compound  space group  system  method  remark  electron affinity χ [eV]  measured
SnGe2Te3  No. 8  (010)-oriented surface, 4.3 Å slab  HSE06@PBE  -  3.90  -
chalcopyrite CuInS2  I-42d  (110) surface, 3.9 Å film  WC  -  4.05  CuInS2 (chalcopyrite, I-42d): electron affinity 4.04 eV
InGaZnO4  R3m  (11-20) surface, 4.9 Å film  LDA  -  4.91  -
Cd3SeTe2  No. 44  (010)-oriented surface, 20.2 Å slab  r²SCAN  -  4.28  -
InAs  -  (110) film, about 9 Å thick, with Sb for the outermost As  r2SCAN+rVV10  -  3.79  -
In2TeSe  -  sheet  HSE06@PBE  doubtful  3.95  -
beta-GaS  No. 194  free-standing 2D crystal, 3 layers thick  revPBE+D3  -  3.68  -
AlF3  -  free-standing 2D crystal  PBE  -  2.24  -
AlSb  -  (110)-oriented surface, 17.6 Å slab  PBEsol+D3(BJ)  -  4.23  electron affinity 3.65 eV (single crystal, (110) face, photoelectric threshold minus gap)
4H-SnS2  -  free-standing 2D crystal, 2 layers thick  PBE+D3(BJ)  -  5.25  SnS2 (P-3m1): electron affinity 4.16 eV (single crystal, 300 K, slight surface contamination, possible band bending, XPS and IPES)
BaCO3  R3m  (11-20) surface, 10.8 Å film  LDA  -  1.56  -
ordered Sc0.6Al0.4N  No. 139  (110)-oriented surface, 6.5 Å slab  PBEsol  -  2.71  -
rocksalt PbS  No. 225  (001)-oriented surface, 5.9 Å slab  LDA  -  3.10  PbS (Fm-3m): electron affinity 4.6 eV (300 K)
orthorhombic ZnSiN2  -  (100)-oriented surface, 10.5 Å slab  PBEsol  -  3.56  -
KFeCl3  No. 62  (001)-oriented surface, 7.1 Å slab  LDA  -  4.08  -
zinc-blende SnC  F-43m  (110) surface, 8.9 Å film, hydrogen-capped  r²SCAN  -  2.59  -